Calculated properties

Crystal & Space group & Method & Result \\
\hline
TiCu$_2$Zn$_3$ & P6$_3$/mmc, No. 194 & r²SCAN & ratio of absorption cross-section to particle volume for a small sphere suspended in water at wavelengths of 400 to 700 nm 15 μm²/μm³; ratio of absorption cross-section to particle volume for a small sphere suspended in water at wavelengths of 700 to 1350 nm 6.2 μm²/μm³ \\
Zr2MnIr3Si4 & P-4m2 & r²SCAN & mean Zr Bader volume 14.0 Å^3; mean Mn Bader volume 11.3 Å^3; mean Ir Bader volume 24.4 Å^3; mean Si Bader volume 10.9 Å^3 \\